Simulation summary

Compound & System & Theory & Mean net Bader charge of Zr [e] & Mean net Bader charge of O [e] \\
\hline
antipolar orthorhombic (Pbca) ZrO2 & clamped to the polar phase's (011) plane at +3% biaxial strain, in its own lowest orientation & r2SCAN+rVV10 & 2.69 & -1.34 \\